Calculated properties

Crystal & Case & Functional & Remark & Result \\
\hline
clean W(110) surface & reaction [C6H5O]* + Hf(NMe2)4 → NMe2* + [C6H5O]Hf(NMe2)3* (Hf(NMe2)4 = tetrakis(dimethylamido)hafnium) at a full inhibitor layer of phenol (bound by phenol → C6H5O* + ½ H2; 2.7 per nm²), 1.48 nm² cell, gas at 10 Pa & transition-state theory on rev-vdW-DF2//r2SCAN+rVV10 & not checked against measurements; an unconfirmed saddle; with estimated vibrations & log10[k(250 °C)/s⁻¹] for the adsorbed precursor state reacting -3.9 \\
amorphous SiO₂ with 4.1 OH/nm² & reaction O-H* + HfCl4 → O-HfCl3* + HCl at a full inhibitor layer of (tert-butyl)(dimethylamino)dimethylsilane (bound by SiMe2(tBu)(NMe2) + H* → SiC6H15* + C2H7N; 2.1 per nm²), 1.45 nm² cell & r2SCAN+rVV10 & one patch of a glass that a learned potential made; the slab has a lower form & d_TS(H–Cl), reacting atoms 1.42 angstrom; d_TS(Hf–O), reacting atoms 2.11 angstrom; d_TS(O–H), reacting atoms 1.43 angstrom; d_TS(Hf–Cl), reacting atoms 2.71 angstrom \\
amorphous HfO₂ with 6.7 OH/nm² & reaction [CH3S]* + HfCl4 → Cl* + [CH3S]HfCl3 at a full inhibitor layer of methanethiol (bound by MeSH + OH* → CH3S* + H2O; 3.3 per nm²), 1.19 nm² cell & optB88-vdW//r2SCAN+rVV10 & not checked against measurements; from a constrained structure, not a true saddle; one patch of a glass that a learned potential made; the constraint may raise the top; the products lie above the transition state & apparent barrier (transition state vs. separated reactants) -0.48 eV \\
wurtzite ZnO(0001) surface hydroxylated with 5.6 OH/nm² at bridging sites & reaction HfCl4 → HfCl3* + Cl* at a full inhibitor layer of (dimethylamino)trimethylsilane (bound by SiMe3(NMe2) + H* → SiC3H9* + C2H7N; 2.8 per nm²), less one molecule per cell,, 1.44 nm² cell, gas at 10 Pa & transition-state theory on rev-vdW-DF2//r2SCAN+rVV10 & not checked against measurements; the polar slab has an unscreened field; with estimated vibrations & log10[k(250 °C)/s⁻¹] for the adsorbed precursor state reacting 7.6 \\
bare Pt(111) & reaction C4H7O* → C4H6O + H* at a full inhibitor layer of butanal (bound by butanal → C4H7O* + ½ H2; 5.4 per nm²), 1.67 nm² cell & transition-state theory on r2SCAN+rVV10 & this method missed its lab check on layers' densities and losses; other bonds change too; the reference surface relaxed to a lower form & E_A (Arrhenius) for volatile product desorption at 250 °C 1.82 eV; log10 of the prefactor of desorption of the gaseous product in s⁻¹ at 250 °C 19.6; log10 k in s⁻¹ for the product desorption step at 250 °C 2.0 \\
AlN(0001) terminated by 75% Al-NH₂ and 25% Al-NH₃, following the surface step N-H(s) + MoOCl₄ → N-MoOCl₃(s) + HCl & reaction MoOCl3* + H2 → MoHCl3(OH)*, 1.00 nm² cell, gas at 10 Pa & transition-state theory on HSE06-D3(BJ)//r2SCAN+rVV10 & not checked against measurements; the polar slab has an unscreened field; the precursor's own reaction is doubtful; with estimated vibrations & log10[k(250 °C)/s⁻¹] for the adsorbed precursor state reacting -9.0 \\
clean (100) surface of TiN & RuO4 adsorbed on a full inhibitor layer of methanethiol (bound by MeSH → CH3S* + ½ H2; 6.2 per nm²), 1.78 nm² cell & transition-state theory on r2SCAN+rVV10 & not checked against measurements; with estimated vibrations & Arrhenius activation energy for molecular desorption (250 °C) 2.21 eV; log10 of the prefactor of molecular desorption in s⁻¹ at 250 °C 17.8; log10 of the rate coefficient for molecular desorption in s⁻¹ at 150 °C -8.5; log10 of the rate coefficient for molecular desorption in s⁻¹ at 250 °C -3.5; log10 of the rate coefficient for molecular desorption in s⁻¹ at 350 °C -0.1 \\
amorphous Si3N4 with 4.3 NH2 and 4.3 NH per nm² & reaction N-H* + Si(NCO)4 → N-Si(NCO)3* + HNCO, 1.16 nm² cell, gas at 10 Pa & transition-state theory on HSE06-D3(BJ)//r2SCAN+rVV10 & not checked against measurements; its edge-sharing tetrahedra may be unusually reactive; one patch of a glass that a learned potential made; the slab has a lower form & E_A (Arrhenius) for volatile product desorption at 250 °C 0.49 eV; log10 k in s⁻¹ for the product desorption step at 250 °C 11.6 \\
clean Mo(110) surface & reaction MoO2Cl2 → MoOCl2* + O* at a full inhibitor layer of pinacolborane (bound by HBpin → BC6H12O2* + ½ H2; 2.6 per nm²), 1.54 nm² cell & r2SCAN+rVV10 & not checked against measurements; other bonds change too & adsorbed-product state energy with respect to the isolated reactants -4.21 eV \\
amorphous Ta₂O₅ with 4.7 OH/nm² after O-H* + Ru(dmpd)2 → O-Ru(dmpd)* + Hdmpd & H2 adsorbed, 1.27 nm² cell, gas at 10 Pa & transition-state theory on ωB97M-V//r2SCAN+rVV10 & not checked against measurements; one patch of a glass that a learned potential made; the precursor's own reaction is doubtful; the reference surface relaxed to a lower form; the slab has a lower form & log10 of the fractional coverage of physisorbed or chemisorbed intact molecules in equilibrium with the gas at 250 °C, not counting reactions -6.7 \\
clean Ru(0001) surface & reaction [C2H5S2]* + Ru(tmm)(CO)3 → [C2H5S2]Ru(tmm)(CO)2* + CO (Ru(tmm)(CO)3 = tricarbonyl(trimethylenemethane)ruthenium) at a full inhibitor layer of 1,2-ethanedithiol (bound by ethanedithiol → C2H5S2* + ½ H2; 3.2 per nm²), 1.57 nm² cell, gas at 10 Pa & transition-state theory on r2SCAN+rVV10 & not checked against measurements; a spectator ligand has slipped on or left its metal; from a constrained structure, not a true saddle; the top may be a constrained point on the way into the layer; with estimated vibrations & log10 of the site-normalised net rate (s⁻¹) at 150 °C, parallel reactions not considered -12.9; log10 of the site-normalised net rate (s⁻¹) at 250 °C, parallel reactions not considered -10.7; log10 of the site-normalised net rate (s⁻¹) at 350 °C, parallel reactions not considered -9.2 \\
clean Cu(111) surface & reaction [C6H6O3P]* + HfCl4 → Cl* + [C6H6O3P]HfCl3* at a full inhibitor layer of phenylphosphonic acid (bound by PhPO3H2 → PC6H6O3* + ½ H2; 4.7 per nm²), 1.48 nm² cell, gas at 10 Pa & transition-state theory on r2SCAN+rVV10 & not checked against measurements; a higher saddle may lie on the way; from a constrained structure, not a true saddle; includes a rearrangement of the surface; with estimated vibrations & Arrhenius activation energy of the reaction from the adsorbed state at 250 °C 1.12 eV; lg(A/s⁻¹) for the forward reaction of the adsorbed reactant, T = 250 °C 12.7; log10[k(250 °C)/s⁻¹] for the adsorbed precursor state reacting 1.9; log10 of the reverse rate constant in s⁻¹ at 250 °C 8.7; lg(r_f / s⁻¹) per site, reverse reaction excluded, T = 250 °C -7.3 \\
bare c-TaN(100) (distorted) & reaction Hf(OiPr)4 → Hf(OiPr)3* + OiPr* (Hf(OiPr)4 = tetraisopropoxohafnium), 1.54 nm² cell, gas at 10 Pa & transition-state theory on optB88-vdW//r2SCAN+rVV10 & r2SCAN+rVV10 missed its lab check on sticking probabilities; a structure isn't fully relaxed; its electronic state is in doubt; the ideal slab's distortion is peculiar to this cell; the product can fall back, so it assumes a further step that takes 1 s; with estimated vibrations & log10 of the site-normalised net rate (s⁻¹) at 150 °C, parallel reactions not considered -10.0; log10 of the site-normalised net rate (s⁻¹) at 250 °C, parallel reactions not considered -8.3; log10 of the site-normalised net rate (s⁻¹) at 350 °C, parallel reactions not considered -7.1; log10 of the site-normalised net rate (s⁻¹) at 450 °C, parallel reactions not considered -6.2 \\
amorphous WO₃ surface bearing 4.1 OH groups per square nanometer, a model of the native oxide on W metal & reaction C5H13O3Si* + H* → C5H14O3Si at a full inhibitor layer of trimethoxy(propyl)silane (bound by Si(nPr)(OMe)3 + H* → SiC5H13O2* + CH4O; 2.0 per nm²), 1.46 nm² cell & transition-state theory on r2SCAN+rVV10 & this method missed its lab check on layers' densities and losses; one patch of a glass that a learned potential made; other bonds change too; the reference surface relaxed to a lower form & E_A (Arrhenius) for volatile product desorption at 250 °C 1.76 eV; log10 of the prefactor of desorption of the gaseous product in s⁻¹ at 250 °C 20.5; log10 k in s⁻¹ for the product desorption step at 250 °C 3.5 \\
clean Co(0001) surface & reaction Hf(NMe2)4 → C8H23HfN4* + H* (by C-H scission; Hf(NMe2)4 = tetrakis(dimethylamido)hafnium) at a full inhibitor layer of butylphosphonic acid (bound by BuPO3H2 → PC4H10O3* + ½ H2; 5.4 per nm²), 1.47 nm² cell, gas at 10 Pa & transition-state theory on r2SCAN+rVV10 & not checked against measurements; a surface atom is drawn up, over an unknown barrier; from a constrained structure, not a true saddle; with estimated vibrations & lg(A/s⁻¹) for the forward reaction of the adsorbed reactant, T = 250 °C 9.9; log10[k(250 °C)/s⁻¹] for the adsorbed precursor state reacting -48.9 \\
amorphous Al₂O₃ with 7.2 OH/nm² after Ru(chd)(CO)₃ → Ru(chd)(CO)₂* + CO & reaction Ru(chd)(CO)2* + H2 → Ru(chd)(CO)2(H2) (which leaves the surface), 1.11 nm² cell, gas at 10 Pa & transition-state theory on ωB97M-V//r2SCAN+rVV10 & not checked against measurements; one patch of a glass that a learned potential made; the saddle may be that of another motion; the slab has a lower form & log10 of the site-normalised net rate (s⁻¹) at 150 °C, parallel reactions not considered -4.1; log10 of the site-normalised net rate (s⁻¹) at 250 °C, parallel reactions not considered -2.5; log10 of the site-normalised net rate (s⁻¹) at 350 °C, parallel reactions not considered -1.4; log10 of the site-normalised net rate (s⁻¹) at 450 °C, parallel reactions not considered -0.6 \\
amorphous InGaZnO₄ with 6.9 OH/nm² & reaction Mo(PhEt)2 → Mo(PhEt)* + PhEt (Mo(PhEt)2 = bis(ethylbenzene)molybdenum), 1.16 nm² cell, gas at 10 Pa & transition-state theory on optB88-vdW//r2SCAN+rVV10 & r2SCAN+rVV10 missed its lab check on sticking probabilities; a lower path may exist; an electron probably moves on adsorption; crowded by its periodic images; one patch of a glass that a learned potential made; the slab has a lower form & log10 of the site-normalised net rate (s⁻¹) at 150 °C, parallel reactions not considered -3.8; log10 of the site-normalised net rate (s⁻¹) at 250 °C, parallel reactions not considered -0.8; log10 of the site-normalised net rate (s⁻¹) at 350 °C, parallel reactions not considered -0.5; log10 of the site-normalised net rate (s⁻¹) at 450 °C, parallel reactions not considered -0.5 \\
non-crystalline RuO₂ skin on Ru(0001) carrying 3.8 OH groups per nm² (native oxide of ruthenium, modelled) & inhibitor layer of 3-hexyne (bound by hexyne → C6H10*), 1.57 nm² cell & RPBE//r2SCAN+rVV10 & r2SCAN+rVV10 missed its lab check on layers' densities and losses; its electronic state is in doubt; one more molecule would fit; one patch of a glass that a learned potential made & maximum coverage before sites run out or added molecules gain over 0.5 eV less than the first 0.6 molecules per nm² \\
H-terminated Si(100)-(2×1), one H per surface dimer atom & reaction Si-H* + Hf(OiPr)4 → Si-OiPr* + HfH(OiPr)3 (Hf(OiPr)4 = tetraisopropoxohafnium), 2.36 nm² cell, gas at 10 Pa & transition-state theory on optB88-vdW//r2SCAN+rVV10 & r2SCAN+rVV10 missed its lab check on sticking probabilities & Arrhenius activation energy of the reaction from the adsorbed state at 250 °C 0.94 eV; log10[k(250 °C)/s⁻¹] for the adsorbed precursor state reacting 2.8; log10 of the reverse rate constant in s⁻¹ at 250 °C 7.2; lg of the reactive collision probability at the surface at 250 °C -7.5 \\